wurtzite CdSe, -0.75% uniaxial strain along [11-20] / PET-MAD-S 1.6 (machine-learned potential) (remark: doubtful) / mean κ_lat (T = 300 K): 7.260 W/(m K) / κ_lat ⊥ c at 300 K: 6.861 W/(m K) / lattice contribution to the c-axis thermal conductivity at 300 K: 8.058 W/(m K) / average lattice thermal conductivity of the isotopically pure crystal at 300 K: 7.430 W/(m K); vs lab value: unstrained CdSe (hexagonal, P63mc): thermal conductivity 0.09 W/(cm K), thermal conductivity 6.9 W/(m K) (single crystal, along c); unstrained CdSe (hexagonal, point group 6mm, P63mc): thermal conductivity 6.2 W/(m K) (single crystal, in the basal plane, 293 K)
hafnium vanadium selenide HfV₂Se₄ (Imma) / GGA-PBEsol / cell volume per atom: 19 Å3/atom
LiNi2Au9 (P-3m1) / GGA-PBEsol / frequency of the lowest Γ-point optical mode (negative values denote imaginary frequencies): 41.73 cm⁻¹
LaIrZn intermetallic (P6̄m2) / HSE / cell volume per atom: 22 Å3/atom
zirconium platinum sulfide ZrPt₃S₈ (P3̄m1), on the lattice of Hf3ZrS8 / rVV10 / frequency of the lowest Γ-point optical mode (negative values denote imaginary frequencies): -102.6 cm⁻¹
ordered W₂.₅Mo₀.₅Si (P4̄m2), on the lattice of V5MoSi2 / r²SCAN / bulk resistivity at room temperature: 8 micro-ohm cm
sodium thallium indium bromide Na₂TlInBr₄ (P2/m) / r²SCAN / cell volume per atom: 31 Å3/atom
FeO2 (P42nm), +1.6% uniaxial strain along [100], other dimensions held / PBE0 / computed energy gap: 1.8 eV
RhIrCu₄ intermetallic (P4/mmm) / rev-vdW-DF2 / DOS near EF (about ±0.2 eV): 0.985 states/eV per atom
AlSn₂GeC₃N (Pm) / AK13 / computed energy gap: 2.2 eV
Ta6MoRh (Cmmm), on the lattice of V6MoRh / GGA-PBEsol / λe-ph: 0.239 / mean free path of electrons at 300 K: 16.32 nm
cobalt bismuth sulfide CoBiS (Pmn2₁) / r²SCAN / cell volume per atom: 18 Å3/atom
Zr₂CP (P4/mmm) / r²SCAN / cell volume per atom: 16 Å3/atom
B₂NP (P4̄m2), +2.4% biaxial strain in the (001) plane, other dimensions held / GFN1-xTB (tight binding) / computed energy gap: 2.8 eV
chromium gallium vanadium oxide CrGaV₂O₈ (C2/m) / GGA-PBEsol / electron band mass: 1.18 m_0
NaLi2O9 (Imm2) / r²SCAN / mean bond length at the Na site for 6-fold coordination: 2.377 Å